* Li2MoO4 in R-3, (3-1-21) surface: r2SCAN meta-GGA IP 7.26 eV
* monoclinic HgSe2Te(001) surface in P2_1/c: r2SCAN+rVV10 IP 5.05 eV
* wolframite-type nickel molybdate(010) surface: r2SCAN meta-GGA IP 6.40 eV
* Ba2SrSc2O6 in I4/mmm, (001) surface: r2SCAN meta-GGA IP 3.83 eV
* tetragonal barium squarate (BaC4O4) in I4/mcm, (100) facet: r2SCAN meta-GGA IP 5.33 eV
* cubic Cu2MnTe2(100) surface in F-43m: r2SCAN meta-GGA IP 4.74 eV
* Ba4ZrO6 in R-3c, (11-20) surface: r2SCAN meta-GGA IP 3.65 eV
* Cu3PSe2S2 in Pmn21, (110) surface: r2SCAN meta-GGA IP 4.94 eV
* orthorhombic As2Ba2Cd(130) surface in Cmc2_1: r2SCAN+rVV10 IP 3.26 eV
* Mg3PON3 in Pmn21, (110) surface: r2SCAN+rVV10 IP 3.93 eV
* hexagonal Al3BC3(10-10) surface in P6_3/mmc: r2SCAN+rVV10 IP 4.84 eV
* cubic Na3SbTe3(100) surface in P2_13: r2SCAN+rVV10 IP 4.91 eV
* triclinic RbSnTe3(010) surface in P-1: r2SCAN+rVV10 IP 4.60 eV
* rhombohedral Bi6O8S(0001) surface in R-3: r2SCAN meta-GGA IP 5.49 eV
* Zn2Ni3SbO8 in P4332, (100) surface: r2SCAN meta-GGA IP 5.23 eV
* monoclinic Br4GeMg(001) surface in P2/m: r2SCAN+rVV10 IP 6.50 eV
* beta-gallium(II) selenide(0001) surface in P6_3/mmc: r2SCAN+rVV10 IP 5.73 eV [experiment: GaSe (phase not stated): ionisation energy = 5.4 eV]
* orthorhombic Ag2F4Ni(010) surface in Pbam: r2SCAN meta-GGA IP 6.42 eV
* orthorhombic Ba2InSe5Sm(010) surface in Cmc2_1: r2SCAN+rVV10 (remark: 4f levels left out) IP 5.48 eV
* Al2SbP in I-42d, (110) surface: r2SCAN+rVV10 IP 5.50 eV
* monoclinic O4SnZr(11-1) surface in P2/c: r2SCAN meta-GGA IP 7.20 eV
* tetragonal Cd4Te5Zn(120) surface in I-4: r2SCAN+rVV10 IP 5.49 eV
* orthorhombic CaO3Sn2(010) surface in Pcca: r2SCAN+rVV10 IP 5.62 eV
* orthorhombic BaO5Zr2(100) surface in Pnma: r2SCAN meta-GGA IP 4.91 eV
* rhombohedral CaF6Ge(01-12) surface in R-3: r2SCAN meta-GGA IP 9.75 eV
* orthorhombic MgS2Zn(110) surface in Pna2_1: r2SCAN+rVV10 IP 6.74 eV
* wurtzite-stannite Ag2HgSe4Sn(010) surface: r2SCAN+rVV10 IP 5.34 eV
* monoclinic Al2InSb3(010) surface in Cc: r2SCAN+rVV10 IP 4.97 eV
* trigonal BaO6SiTe(2-1-12) surface in P312: r2SCAN meta-GGA IP 6.36 eV
* defect chalcopyrite zinc thiogallate(100) surface in I-4: r2SCAN meta-GGA IP 6.50 eV
* CsSb2F7 in C2/c, (11-1) surface: r2SCAN meta-GGA IP 7.12 eV
* BiO(NO3) in Aem2, (100) surface: r2SCAN+rVV10 IP 8.49 eV